| formula | system | theory | remark | result |
|---|---|---|---|---|
| a-In–Ga–Zn–O with cation ratio In:Ga:Zn = 3:2:1 | Ga atom (bonded to 5 O at 1.87 to 2.01 Å), pristine, quenched model 5 | LAK on r2SCAN geometries | such values missed their lab check; a learned potential made the glass | quadrupole coupling C_Q of ⁷¹Ga -11.1 MHz |
| amorphous indium-gallium oxide (1:1 In:Ga) | H atom (neighbours Ga at 1.64 Å (which has 4 O), In at 2.09 Å (5 O); nearest O at 2.48 and 2.54 Å) at an O vacancy with one H 3.3 Å away (charge -1; as H on metal; the missing O was bonded to 1 In and 2 Ga; the metals nearest to the vacant site are In at 1.5 Å, Ga at 1.7 Å, Ga at 2.7 Å, Ga at 3.5 Å and In at 3.7 Å) | HSE06 on r2SCAN geometries | such values missed their lab check, which had only other elements; a learned potential made the glass; metals trap two of the electrons, and in HSE06 such forms are almost never as stable as charge +1 | quadrupole coupling C_Q of ²H 0.070 MHz; field-gradient asymmetry η 0.17 |
| W/Rh(111) (single W adatom, 0.25 ML N) | - | transition-state theory on RPBE | not checked against measurements; the added element's arrangement is assumed; the prefactor is assumed, and may be tenfold off | rate per path of hopping in the easiest direction (25 °C) 9.2e-08 s⁻¹; rate per path of hopping in the easiest direction (100 °C) 0.0011 s⁻¹; rate per path of hopping in the easiest direction (250 °C) 55 s⁻¹; rate per path of hopping in the easiest direction (400 °C) 23000 s⁻¹ |
| rock-salt magnesium oxide | complex formed by gallium replacing magnesium and sodium replacing magnesium, charge -1, spin 1/2, about C2v symmetry, nucleus: Mg with 6 O at 2.03 to 2.12 Å, 4.31 Å from the atom with the most spin, mean of 2 alike | HSE06 hybrid DFT | this charge is never the stable one; the isotropic part lacks core polarization | isotropic ²⁵Mg hyperfine coupling a -7.29 MHz; axial ²⁵Mg hyperfine coupling b (A∥ = a + 2b) -0.33 MHz |